Within r2SCAN meta-GGA, Ge7Si in P2_1/m is found to have a cell parameter a of 9.500 angstrom, a cell length b of 3.977 angstrom and a cell length c of 9.501 angstrom.